Computed values

Compound & System & Functional & Remark & E$_{B}$(Hf 4f7/2) (adsorbate-free surface E$_{vac}$ = 0, calibrated to one experimental line) [eV] \\
\hline
OH-terminated m-HfO$_{2}$($\bar{1}$11) (terminal OH: 2.3 nm⁻², bridging OH: 2.3 nm⁻²) & surface Hf atom (bonded to 6 O, and to Cl of the adsorbate; 1.5 Å below the adsorbate-free surface's top heavy atom) beside reacted HCl (split into Cl (on Hf) and H (on O)), at a coverage of 0.76/nm² & HSE06 ΔSCF on r2SCAN+rVV10 geometries & its lab check passed, but had no case like this; its calibration, in a metal, may not carry over; other products may be lower; less sure for a transition metal in a compound & 21.39 \\
α-cristobalite SiO2(101) with 4.9 single silanols per nm² & Hf atom (in C8H23HfN4; bonded to 4 N, and to 2 O of the surface) of the adsorbed product of the step O-Hf(NEtMe)3* + Me2NNH2 → O-Hf(NEtMe)2(NHNMe2)* + HNEtMe (earlier: Hf(NEtMe)4 binds at O-H and loses NEtMe as HNEtMe), coverage 0.61 per nm² & HSE06 ΔSCF on r2SCAN+rVV10 geometries & its lab check passed, but had no case like this; its calibration, in a metal, may not carry over; the product may have lower forms; less sure for a transition metal in a compound & 20.79 \\
NH$_{2}$- and NH-covered beta-phase Si$_{3}$N$_{4}$(10$\bar{1}$0) (4.5 and 4.5 per nm², respectively) & Hf atom (in Cl3Hf; bonded to 3 Cl, and to 2 N of the surface) of the adsorbed product of the step N-H* + HfCl4 → N-HfCl3* + HCl, at a coverage of 0.76/nm² & PBEsol ΔSCF on r2SCAN+rVV10 geometries & its lab check passed, but had no case like this; its calibration, in a metal, may not carry over; the product may have lower forms; less sure, as electrons probably drifted into a level that the hole pulls down; less sure for a transition metal in a compound & 20.75 \\